First-principles data

| crystal | symmetry | system | theory | result |
|---|---|---|---|---|
| Ag0.25Cu1.75CdGeS4 | Pmn21 | random alloy | DFT-r2SCAN | mean nearest-neighbor Ag–S bond distance 2.51 Å; mean nearest-neighbor Cu–S bond distance 2.30 Å |
| Mg(VxCr1−x)2O4 (x = 0.75) | I4_1/a | chemically disordered alloy | r2SCAN+U | mean nearest-neighbor V–O bond distance 2.03 Å; mean nearest-neighbor Cr–O bond distance 2.00 Å |